At the PET-OMAD-S (machine-learned potential) level, SrCaMg4Al4N8 (P1) shows a bulk modulus K of 127 GPa.

At the TPSS level, TlKCl<sub>4</sub> (I4<sub>1</sub>/a, no. 88) (remark: doubtful: it includes the strain energy of another functional's geometry) shows a ΔE<sub>f</sub> of -1.16 eV atom⁻¹.

According to HSE06 hybrid DFT, the (001) surface plane of ZnCaO<sub>2</sub> (Pnma, no. 62) (16.0 Å thick film) has an E<sub>vac</sub> − E<sub>CBM</sub> of 3.82 eV.

At the B3LYP level, Tl<sub>6</sub>AsPO<sub>8</sub> (P3, no. 143) shows a calculated energy band gap of 3.97 eV.

According to r2SCAN meta-GGA, Cl substituting for O (site 1 of 3) in SnPbO<sub>3</sub> (C2/c, no. 15) (substitution level 1/24) has an a of 10.25 Å, a lattice constant b of 5.793 Å, a lattice parameter c of 10.26 Å, a mean dopant-site bond length (CN = 2) of 2.505 Å and a volumetric strain based on volume per atom of 4.964 %.

At the DFT (PBEsol) level, a neutral missing Si atom in Al<sub>4</sub>PtSi (P4/mmm, no. 123) (24-atom simulation cell, with respect to the elemental phases) shows a formation energy E<sub>f</sub> of 0.95 eV.

According to HSE06 hybrid DFT, NiIr<sub>4</sub>Y<sub>5</sub> (P4/mmm, no. 123) has a DOS near E<sub>F</sub> (about ±0.2 eV) of 0.301 states/eV per atom.

At the r2SCAN+D3(BJ)-ATM level, the neutral H interstitial in Sc<sub>8</sub>C<sub>3</sub>N (R-3m, no. 166) (48-atom simulation cell, with respect to the elemental phases) shows a formation energy E<sub>f</sub> of -1.10 eV.

According to DFT (PBEsol), the neutral C interstitial in Nb<sub>3</sub>HfCa<sub>4</sub>N<sub>8</sub> (R-3m, no. 166) (32-atom supercell) has a DOS near E<sub>F</sub> (about ±0.4 eV) of 0.237 states/eV per atom.

According to r2SCAN meta-GGA, Ta substituting for Ge in half-Heusler PtTiGe (substitution level 1/8) has a total spin moment m<sub>s</sub> of the cell of 1 μ_B and a largest on-site spin moment of 0.222 μ_B.

According to SOGGA, Y6PdBi2 (P-62m) has a DOS near E<sub>F</sub> (about ±0.2 eV) of 1.502 states/eV per atom.

According to r2SCAN+SOC, AuCu<sub>5</sub>Pt<sub>4</sub>Ba<sub>2</sub> (Cmmm, no. 65) has a calculated energy band gap of 0.00 eV.